Crystal & Symmetry & Case & Method & Calculated electronic band gap [eV] & experiment \\
\hline
rock-salt PbTe & Fm-3m & +2.4% biaxial strain in the (111) plane & HSE06 & 0.69 & unstrained PbTe (cubic, Fm-3m): band gap = 0.31 eV (298 K) \\